crystal	case	functional	remark	result
bare Cu(111)	reaction Hf(NMe2)4 → Hf(NMe2)3* + NMe2* (Hf(NMe2)4 = tetrakis(dimethylamido)hafnium) at a full inhibitor layer of octylphosphonic acid (bound by OctPO3H2 → PC8H18O3* + ½ H2; 5.4 per nm²), 1.48 nm² cell	r2SCAN+rVV10	not checked against measurements; a surface atom is drawn up, over an unknown barrier; from a constrained structure, not a true saddle; its electronic state is in doubt; the inhibitors move aside, over an unknown barrier	ΔE‡ relative to the separated reactants 4.22 eV; activation barrier relative to the adsorbed state 4.78 eV
bare ruthenium(0001)	reaction Ru(tmm)(CO)3 → Ru(tmm)(CO)2* + CO* (Ru(tmm)(CO)3 = tricarbonyl(trimethylenemethane)ruthenium) at a full inhibitor layer of dichlorodimethylsilane (bound by SiMe2Cl2 → SiC2H5Cl2* + ½ H2; 2.5 per nm²), less one molecule per cell,, cell footprint 1.57 nm²	r2SCAN+rVV10	not checked against measurements; the inhibitors move aside, over an unknown barrier	ΔE‡ relative to the separated reactants -3.99 eV; ΔE‡ shift of the TS level by the inhibitor (inhibited − uninhibited, best site on each) -0.05 eV; ΔEr for forming the adsorbed products from the non-interacting reactants -4.12 eV
amorphous HfO2 with 6.7 OH per nm²	reaction Hf(NEtMe)4 → Hf(NEtMe)3* + NEtMe* (Hf(NEtMe)4 = tetrakis(ethylmethylamido)hafnium), 1.19 nm² cell	HSE06-D3(BJ)//r2SCAN+rVV10	r2SCAN+rVV10 missed its lab check on barriers; one patch of a glass that a learned potential made	ΔE‡ relative to the separated reactants -0.96 eV
Si0.5Ge0.5(100), with OH on each dimer's Si and H on its Ge, on alternate sides of the row	reaction O-[C3H9Si]* + MoCl5 → O-MoCl4* + [C3H9Si]Cl at a full inhibitor layer of (dimethylamino)trimethylsilane (bound by SiMe3(NMe2) + H* → SiC3H9* + C2H7N; 3.3 per nm²), 1.22 nm² cell	HSE06-D3(BJ)//r2SCAN+rVV10	not checked against measurements; a higher saddle may lie on the way; an electron may have moved between the precursor and the surface; from a constrained structure, not a true saddle; one random arrangement of the alloy	ΔE‡ relative to the separated reactants 2.98 eV
clean TiN(100) surface	reaction RuCpEt(CO)2 → Ru(C5H5)(CO)2* + Et* (RuCpEt(CO)2 = dicarbonyl(cyclopentadienyl)(ethyl)ruthenium) at a full inhibitor layer of butanethiol (bound by BuSH → C4H9S* + ½ H2; 5.6 per nm²), cell footprint 1.78 nm²	r2SCAN+rVV10	not checked against measurements; from a constrained structure, not a true saddle; the reference layer relaxed to a lower form	ΔE‡ relative to the separated reactants 5.17 eV; ΔE‡ shift of the TS level by the inhibitor (inhibited − uninhibited, best site on each) 5.50 eV
bare amorphous Al2O3 surface	reaction Ru(tmm)(CO)3 → Ru(tmm)(CO)2* + CO (Ru(tmm)(CO)3 = tricarbonyl(trimethylenemethane)ruthenium) at a full inhibitor layer of aniline (bound by aniline → C6H6N* + H*; 2.7 per nm²), cell footprint 1.11 nm²	HSE06-D3(BJ)//r2SCAN+rVV10	not checked against measurements; an unconfirmed saddle; one patch of a glass that a learned potential made	ΔE‡ relative to the separated reactants 1.71 eV; activation barrier relative to the adsorbed state 2.79 eV; ΔE‡ shift of the TS level by the inhibitor (inhibited − uninhibited, best site on each) 1.82 eV
a-TiO2 slab with 4.1 surface OH per nm²	reaction O-H* + TiCl4 → O-TiCl3* + HCl at a full inhibitor layer of (dimethylamino)trimethylsilane (bound by SiMe3(NMe2) + H* → SiC3H9* + C2H7N; 3.4 per nm²), less one molecule per cell,, cell footprint 1.46 nm²	r2SCAN+rVV10	not checked against measurements; one patch of a glass that a learned potential made	ΔE‡ relative to the separated reactants -0.30 eV; activation barrier relative to the adsorbed state 0.79 eV; ΔE‡ shift of the TS level by the inhibitor (inhibited − uninhibited, best site on each) 0.78 eV; ΔEr for forming the adsorbed products from the non-interacting reactants -0.84 eV; energy of the separated products relative to the separated reactants -0.53 eV
amorphous Si3N4 with 4.3 NH2 and 4.3 NH per nm², carrying the product of N-H* + MoCp2H2 → N-MoH2(C5H5)* + CpH	reaction MoH2(C5H5)* + H2 → MoH3(C5H5)* + H* (with that H on an atom that held the fragment), cell footprint 1.16 nm²	rev-vdW-DF2//r2SCAN+rVV10	not checked against measurements; its edge-sharing tetrahedra may be unusually reactive; one patch of a glass that a learned potential made; the slab has a lower form	ΔE‡ relative to the separated reactants 0.57 eV; ΔEr for forming the adsorbed products from the non-interacting reactants -0.03 eV
a-SiO2 slab with 4.1 surface OH per nm²	reaction O-[C3H9Si]* + Ta(NtBu)(NMe2)3 → O-Ta(NtBu)(NMe2)2* + [C3H9Si]NMe2 (Ta(NtBu)(NMe2)3 = (tert-butylimido)tris(dimethylamido)tantalum) at a full inhibitor layer of (dimethylamino)trimethylsilane (bound by SiMe3(NMe2) + H* → SiC3H9* + C2H7N; 2.8 per nm²), cell footprint 1.45 nm²	rev-vdW-DF2//r2SCAN+rVV10	not checked against measurements; from a constrained structure, not a true saddle; one patch of a glass that a learned potential made; the slab has a lower form	ΔE‡ relative to the separated reactants 2.08 eV; activation barrier relative to the adsorbed state 2.68 eV
clean NiSi(010) (Pnma setting, b the shortest axis)	reaction [C4H9S]* + MoO2Cl2 → Cl* + [C4H9S]MoO2Cl at a full inhibitor layer of butanethiol (bound by BuSH → C4H9S* + H*; 4.4 per nm²), cell footprint 1.13 nm²	rev-vdW-DF2//r2SCAN+rVV10	not checked against measurements; from a constrained structure, not a true saddle; the products lie above the transition state; the slab has a lower form; the top is only an upper limit; the top may be a constrained point on the way into the layer	ΔE‡ relative to the separated reactants -0.15 eV
W(110), with half a layer of O in threefold hollows (2×1)	reaction Ru(tmm)(CO)3 → C7H5O3Ru* + H* (by C-H scission, on the surface's metal atoms; Ru(tmm)(CO)3 = tricarbonyl(trimethylenemethane)ruthenium), 1.13 nm² cell	rev-vdW-DF2//r2SCAN+rVV10	r2SCAN+rVV10 missed its lab check on barriers; a structure isn't fully relaxed; the saddle may be that of another motion	ΔE‡ relative to the separated reactants 0.22 eV
hydroxylated (0001) surface of wurtzite ZnO with 5.6 bridging OH groups per nm²	reaction O-H* + Hf(NMe2)4 → O-Hf(NMe2)3* + HNMe2 (Hf(NMe2)4 = tetrakis(dimethylamido)hafnium) at a full inhibitor layer of aniline (bound by aniline + OH* → C6H6N* + H2O; 4.9 per nm²), less one molecule per cell,, cell footprint 1.44 nm²	optB88-vdW//r2SCAN+rVV10	not checked against measurements; from a constrained structure, not a true saddle; its electronic state is in doubt; the polar slab has an unscreened field	ΔE‡ relative to the separated reactants 2.93 eV; activation barrier relative to the adsorbed state 3.85 eV; ΔE‡ shift of the TS level by the inhibitor (inhibited − uninhibited, best site on each) 5.82 eV
bare rhodium(111)	reaction Hf(NMe2)4 → C8H23HfN4* + H* (by C-H scission; Hf(NMe2)4 = tetrakis(dimethylamido)hafnium) at a full inhibitor layer of aniline (bound by aniline → C6H6N* + ½ H2; 3.0 per nm²), cell footprint 0.99 nm²	rev-vdW-DF2//r2SCAN+rVV10	not checked against measurements; its electronic state is in doubt; r2SCAN+rVV10's magnetism here may be an artefact	ΔE‡ relative to the separated reactants 0.19 eV; activation barrier relative to the adsorbed state 1.14 eV; ΔE‡ shift of the TS level by the inhibitor (inhibited − uninhibited, best site on each) 3.04 eV
bare molybdenum(110)	reaction ZnEt2 → C4H9Zn* + H* (by C-H scission; ZnEt2 = diethylzinc) at a full inhibitor layer of butanethiol (bound by BuSH → C4H9S* + ½ H2; 5.9 per nm²), cell footprint 1.54 nm²	rev-vdW-DF2//r2SCAN+rVV10	not checked against measurements; the inhibitors move aside, over an unknown barrier; the top may be a constrained point on the way into the layer	ΔE‡ relative to the separated reactants 1.97 eV; ΔE‡ shift of the TS level by the inhibitor (inhibited − uninhibited, best site on each) 3.38 eV
OH-terminated disordered RuO2 layer on Ru(0001) at 3.8 OH/nm², modelling native ruthenium oxide	reaction MoCl5 → MoCl4* + Cl* at a full inhibitor layer of 3-hexyne (bound by hexyne → C6H10*; 0.6 per nm²), cell footprint 1.57 nm²	r2SCAN+rVV10	not checked against measurements; from a constrained structure, not a true saddle; one patch of a glass that a learned potential made	ΔE‡ relative to the separated reactants -1.99 eV; ΔE‡ shift of the TS level by the inhibitor (inhibited − uninhibited, best site on each) 0.26 eV
wz-CoO(0001) with 5.7 bridging OH nm⁻², as a model of the native oxide on cobalt	reaction C6H11O* + H2O → C6H12O + OH* at a full inhibitor layer of 3-hexyne (bound by hexyne + H* → C6H11*; 2.8 per nm²), cell footprint 1.40 nm²	optB88-vdW//r2SCAN+rVV10	r2SCAN+rVV10 missed its lab check on layers' densities and losses; a higher saddle may lie on the way; the top comes before the co-reactant splits; this method nearly closes the oxide's gap	ΔE‡ relative to the separated reactants 0.55 eV
clean CoSi2(111) terminated by a Si-Co-Si trilayer	reaction Hf(NMe2)4 → Hf(NMe2)3* + NMe2* (Hf(NMe2)4 = tetrakis(dimethylamido)hafnium) at a full inhibitor layer of aniline (bound by aniline → C6H6N* + H*; 3.6 per nm²), less one molecule per cell,, cell footprint 1.10 nm²	r2SCAN+rVV10	not checked against measurements; from a constrained structure, not a true saddle	ΔE‡ relative to the separated reactants 1.46 eV; activation barrier relative to the adsorbed state 2.42 eV; ΔE‡ shift of the TS level by the inhibitor (inhibited − uninhibited, best site on each) 4.77 eV
bare cobalt(0001)	reaction HfCp2Cl2 → Hf(C5H5)2Cl* + Cl* (HfCp2Cl2 = dichlorobis(cyclopentadienyl)hafnium), cell footprint 0.84 nm²	r2SCAN+rVV10	this method missed its lab check on barriers; a higher saddle may lie on the way; crowded by its periodic images	ΔE‡ relative to the separated reactants -1.66 eV
bare TaN(100) (cubic, distorted)	reaction Ta(NMe2)5 → Ta(NMe2)4* + NMe2* (Ta(NMe2)5 = pentakis(dimethylamido)tantalum) at a full inhibitor layer of aniline (bound by aniline → C6H6N* + ½ H2; 3.9 per nm²), cell footprint 1.54 nm²	r2SCAN+rVV10	not checked against measurements; a structure isn't fully relaxed; from a constrained structure, not a true saddle; its electronic state is in doubt; the ideal slab's distortion is peculiar to this cell	ΔE‡ relative to the separated reactants 5.88 eV; activation barrier relative to the adsorbed state 6.60 eV; ΔE‡ shift of the TS level by the inhibitor (inhibited − uninhibited, best site on each) 8.61 eV
clean C54-TiSi2(001)	reaction C4H10O3P* + H2O → BuPO3H2 + OH* at a full inhibitor layer of butylphosphonic acid (bound by BuPO3H2 → PC4H10O3* + H*; 3.8 per nm²), cell footprint 1.57 nm²	RPBE//r2SCAN+rVV10	r2SCAN+rVV10 missed its lab check on layers' densities and losses; the saddle may be that of another motion; the slab has a lower form	ΔE‡ relative to the separated reactants 0.85 eV